FeIr2Rh (space group I-4m2), at 6 GPa
functional: LAK
DOS within ~0.2 eV of E_F: 0.641 states/eV per atom
avg. Fermi velocity v_F: 4.127 10⁵ m/s
spin polarisation in the vicinity of the Fermi level: 2.74 %
maximum site-projected spin moment: 3.315 Bohr magnetons

MgZn3S2Se2 (space group R3m), -0.5% uniaxial strain along [0001]
functional: DFT-LDA
V/N: 20.9 Å^3/atom

Ta10MoW (space group C2/m), +1.5% biaxial strain in the (001) plane, other dimensions held
functional: r2SCAN meta-GGA
frequency of the lowest Γ-point optical mode (negative values denote imaginary frequencies): 61.72 1/cm

K2AgIrH6 (space group P-3m1)
functional: rev-vdW-DF2
remark: doubtful
hole conductivity effective mass (directional harmonic mean): 8.908 m_e

SbAlPAs (space group R3m)
functional: HSE06 hybrid DFT
V/N: 27.0 Å^3/atom

ZrV2Ga4 (space group I4/mmm)
functional: DFT (PBEsol)
V/N: 15.0 Å^3/atom

Y2PtAl (space group Amm2)
functional: DFT (PBEsol)
ΔE_f: -0.81 eV atom⁻¹

Sn4BN3 (space group Pm-3m)
functional: DFT (PBEsol)
V/N: 13.8 Å^3/atom

NbNiSi2 (space group P4/nmm)
functional: HSE06 hybrid DFT
B_0: 190 GPa

MgInAlSe4 (space group I-4)
functional: r²SCAN+D3(BJ)-ATM
remark: doubtful: it includes the strain energy of another functional's geometry
ΔE_f: -1.04 eV atom⁻¹

Fe2P-type Pd2Ge
functional: MS-B86bl
DOS within ~0.2 eV of E_F: 0.210 states/eV per atom

In4GeS3 (space group I4/mmm)
functional: HSE06 hybrid DFT
frequency of the lowest Γ-point optical mode (negative values denote imaginary frequencies): 45.66 1/cm

AuCuGa2Te2Se2 (space group C2)
functional: HSE06 hybrid DFT
ΔE_f: -0.42 eV atom⁻¹

InPdCu2Sn8 (space group I4/mmm)
functional: r2SCAN meta-GGA
V/N: 24.3 Å^3/atom

In2PAs (space group P3m1)
functional: r2SCAN meta-GGA
V/N: 27.1 Å^3/atom

CaMgSbI (space group R-3m)
functional: rVV10
remark: without LO-TO splitting
highest Γ-point phonon frequency: 248 1/cm